First-principles data

Q: What does DFT (PBE) give for a Zn-on-Ni substitution (ZnNi) in half-Heusler NiMnSb (1 in 8)?
A: The unit-cell parameter a is 5.970 Å, the doped-site bond distance d_avg, averaged over the 8 nearest neighbours is 2.688 Å and the ΔV_atom/V_atom is 3.127 %.

Task: estimate the PET-MAD-S 1.6 (machine-learned potential) result for the (110) face of rocksalt NaCl [Fm-3m] (11.9 Å film).
Answer: surface formation energy 0.39 J m⁻²
Experiment gives NaCl (Fm-3m) a surface energy of 0.3 J/m² (in air, splitting).